Computed values

crystal; symmetry; functional; remark; energy of mixing from RuGe and RuZr in the Pm-3m structure [meV/atom]
Ru2ZrGe; P4/mmm; hybrid DFT (HSE06); doubtful: the cell and its end members may not have kept one structure; -128.9